First-principles data

[LDA] Al1 Ga1 N1 P1 (space group R3m, rhombohedral): density of electronic states g(E) within roughly 0.2 eV on either side of the Fermi level = 0.153 states/eV per atom, average Fermi velocity = 5.259 10⁵ m/s
[GGA-PBE] Ge2SiC (space group R3m), (11-20) surface, 7.1 Å film: density of electronic states g(E) within roughly 0.2 eV on either side of the Fermi level = 0.225 states/eV per atom
[BLYP] 2H-Ag, (11-20)-oriented surface, 8.6 Å thick layer: density of electronic states g(E) within roughly 0.2 eV on either side of the Fermi level = 0.265 states/eV per atom
[GGA-PBEsol] tetragonal rutile VO2, (100)-oriented surface, 4.5 Å thick layer: density of electronic states g(E) within roughly 0.2 eV on either side of the Fermi level = 0.394 states/eV per atom, spin polarization near the Fermi level = 97.21 %, largest atomic spin magnetic moment = 1.020 Bohr magnetons
[WC] Ti, (10-10) slab, t ≈ 11 Å, outermost Ti atoms replaced with Nb: density of electronic states g(E) within roughly 0.2 eV on either side of the Fermi level = 1.325 states/eV per atom
[rVV10] HfTiSe4 (space group C2/m), sheet, 2 layers: density of electronic states g(E) within roughly 0.2 eV on either side of the Fermi level = 0.199 states/eV per atom
[GGA-PBE] Fe2 S3 (space group R-3c, rhombohedral), (0001)-oriented surface, 9.1 Å thick layer (remark: doubtful): density of electronic states g(E) within roughly 0.2 eV on either side of the Fermi level = 1.186 states/eV per atom
[LDA] 2H-TaS2 (space group P6_3/mmc, hexagonal), nanosheet, 1-layer: density of electronic states g(E) within roughly 0.2 eV on either side of the Fermi level = 0.732 states/eV per atom
[GGA-PBEsol] Mo4 Nb3 (space group C2/m, monoclinic), (110)-oriented surface, 4.4 Å thick layer: density of electronic states g(E) within roughly 0.2 eV on either side of the Fermi level = 1.253 states/eV per atom
[RPBE] FeCoPt (space group Imm2), (100) surface, 5.3 Å film: density of electronic states g(E) within roughly 0.2 eV on either side of the Fermi level = 1.011 states/eV per atom, spin polarization near the Fermi level = -65.20 %, largest atomic spin magnetic moment = 2.996 Bohr magnetons
[GGA-PBE] Ge2 Ta1 (space group P6_222, hexagonal): density of electronic states g(E) within roughly 0.2 eV on either side of the Fermi level = 0.366 states/eV per atom
[r²SCAN] C2 Mo1 Si1 (space group P6_3mc, hexagonal), (11-20)-oriented surface, 6.2 Å thick layer: density of electronic states g(E) within roughly 0.2 eV on either side of the Fermi level = 0.310 states/eV per atom
[r2SCAN+D3(BJ)-ATM] TiVO4 (space group Cmmm): density of electronic states g(E) within roughly 0.2 eV on either side of the Fermi level = 0.440 states/eV per atom, spin polarization near the Fermi level = 100 %, largest atomic spin magnetic moment = 0.797 Bohr magnetons
[GGA-PBEsol] Co3 Fe2 (space group I4/mmm, tetragonal): density of electronic states g(E) within roughly 0.2 eV on either side of the Fermi level = 0.737 states/eV per atom, spin polarization near the Fermi level = -59.51 %, largest atomic spin magnetic moment = 2.735 Bohr magnetons
[GGA-PBE] Co2PtNi2 (space group R3m): density of electronic states g(E) within roughly 0.2 eV on either side of the Fermi level = 1.211 states/eV per atom, spin polarization near the Fermi level = -72.94 %, largest atomic spin magnetic moment = 1.736 Bohr magnetons
[PW91] MgAg2 (space group Cmcm), (001) surface, 11.9 Å film: density of electronic states g(E) within roughly 0.2 eV on either side of the Fermi level = 0.342 states/eV per atom